Calculated properties

compound & space group & theory & remark & ratio of bulk to shear moduli (K/G) & compressional wave velocity [km s⁻¹] & sound velocity v$_{T}$ (shear mode) [km s⁻¹] & Debye velocity [km s⁻¹] & θ$_{D}$ [K] & κ$_{min}$ [W m⁻¹ K⁻¹] \\
\hline
K$_{2}$CuP$_{3}$S$_{9}$ & P2$_{1}$/c & r2SCAN+rVV10 & - & 2.14 & 3.59 & 1.93 & 2.15 & 220 & 0.49 \\
Ag-Zn-In compound Ag$_{4}$ZnIn & C2/m & r²SCAN & metallic, and in good metals electrons carry most of the heat & 3.67 & 3.63 & 1.62 & 1.83 & 210 & 0.57 \\
TlAgV$_{2}$O$_{6}$ (thallium silver vanadium oxide) & C2/c & r²SCAN & - & 3.29 & 3.41 & 1.59 & 1.79 & 213 & 0.59 \\
C6H4Cl2N2NiO & P2/c & r2SCAN+rVV10 & - & 2.20 & 4.28 & 2.28 & 2.55 & 337 & 0.97 \\